Simulation summary

rSCAN run on PbSi₃C₂Ge₂ (P3m1, #156) finished: DOS near EF (about ±0.2 eV) = 0.108 states/eV per atom
DFT (r2SCAN) run on In₂Sb₂Se₃Te₃ (Imm2, #44), [001] axis strained uniaxially by -3% finished: DOS near EF (about ±0.2 eV) = 0.350 states/eV per atom, strain-induced change in total energy = 3.036 meV/atom, σ (uniaxial, tension positive) = -1.153 GPa